{"formula": "Ag2CuGaF6", "sg": "C2/m", "xc": "hybrid DFT (HSE06)", "remark": "doubtful: it relaxed to a cell whose proportions differ from the given one's by over 8%", "mean electron mass [m_e]": 0.76}